First-principles data

## tetragonal Ga2CuAsS2(116) (I-4m2, No. 119)
r2SCAN meta-GGA results
r2SCAN E_ads(CH4, molecular): -0.11 eV

## orthorhombic Sn4Cu4Dy3(011) (Immm, No. 71)
r2SCAN meta-GGA results
r2SCAN E_ads(CH4, molecular): -0.31 eV

## monoclinic GaNiLa3(20-3) (C2/m, No. 12)
r2SCAN meta-GGA results
r2SCAN E_ads(CH4, molecular): -0.16 eV

## monoclinic Zn2MgTe3(010) (Cc, No. 9)
r2SCAN meta-GGA results
r2SCAN E_ads(CH4, molecular): -0.16 eV

## rhombohedral Al2AgPr(01-12) (R-3m, No. 166)
r2SCAN meta-GGA results
r2SCAN E_ads(CH4, molecular): -0.27 eV

## orthorhombic Al3Hf2(100) (Fdd2, No. 43)
r2SCAN meta-GGA results
r2SCAN E_ads(CH4, molecular): -0.29 eV

## monoclinic InSb2S4I(20-3) (C2/m, No. 12)
r2SCAN meta-GGA results
r2SCAN E_ads(CH4, molecular): -0.06 eV

## hexagonal InAuLa(11-21) (P-62m, No. 189)
r2SCAN meta-GGA results
r2SCAN E_ads(CH4, molecular): -0.21 eV

## monoclinic GaInTe3(010) (Cc, No. 9)
r2SCAN meta-GGA results
r2SCAN E_ads(CH4, molecular): -0.13 eV

## orthorhombic NiTiGe(210) (Pnma, No. 62)
r2SCAN meta-GGA results
r2SCAN E_ads(CH4, molecular): -0.21 eV

## face-centered cubic Rh(111)
r2SCAN meta-GGA results
r2SCAN E_ads(CH4, molecular): -0.08 eV

## monoclinic Ta2La5O12(11-2) (C2/m, No. 12)
r2SCAN meta-GGA results
r2SCAN E_ads(CH4, molecular): -0.18 eV

## hexagonal Zn3Au2Na(10-10) (P6/mmm, No. 191)
r2SCAN meta-GGA results
r2SCAN E_ads(CH4, molecular): -0.09 eV

## Ru2Bi2O7 pyrochlore(111)
r2SCAN meta-GGA results
r2SCAN E_ads(CH4, molecular): -0.25 eV

## cubic HfTe2(100) (Fd-3m, No. 227)
r2SCAN meta-GGA results
r2SCAN E_ads(CH4, molecular): -0.08 eV

## Sc11Ge10 (I4/mmm), (101) surface
r2SCAN meta-GGA results
r2SCAN E_ads(CH4, molecular): -0.29 eV

## hexagonal Ca9Si5(11-20) (P6_3/m, No. 176)
r2SCAN meta-GGA results
r2SCAN E_ads(CH4, molecular): -0.16 eV

## orthorhombic Ga3Ru2Sm3(010) (Cmcm, No. 63)
r2SCAN meta-GGA results
r2SCAN E_ads(CH4, molecular): -0.20 eV

## monoclinic Ga4Pd7Sm3(112) (C2/m, No. 12)
r2SCAN meta-GGA results
r2SCAN E_ads(CH4, molecular): -0.29 eV

## Sc2Pd3Sn (P-3m1), (11-20) surface
r2SCAN meta-GGA results
r2SCAN E_ads(CH4, molecular): -0.21 eV

## Cu2InGaS4 (I-42m), (102) surface
r2SCAN meta-GGA results
r2SCAN E_ads(CH4, molecular): -0.13 eV

## Sc5O7 (C2/m), (101) surface
r2SCAN meta-GGA results
r2SCAN E_ads(CH4, molecular): -0.16 eV

## orthorhombic Ti4MgN5(010) (Immm, No. 71)
r2SCAN meta-GGA results
r2SCAN E_ads(CH4, molecular): -0.09 eV

## La3PtSi3 (Imm2), (001) surface
r2SCAN meta-GGA results
r2SCAN E_ads(CH4, molecular): -0.14 eV

## cubic PdMn5S8(100) (F-43m, No. 216)
r2SCAN meta-GGA results
r2SCAN E_ads(CH4, molecular): -0.07 eV

## triclinic V2NiTe2O10(110) (P-1, No. 2)
r2SCAN meta-GGA results
r2SCAN E_ads(CH4, molecular): -0.10 eV

## orthorhombic NbSrO3(010) (Pnma, No. 62)
r2SCAN meta-GGA results
r2SCAN E_ads(CH4, molecular): -0.15 eV

## orthorhombic VHfAs(210) (Pnma, No. 62)
r2SCAN meta-GGA results
r2SCAN E_ads(CH4, molecular): -0.22 eV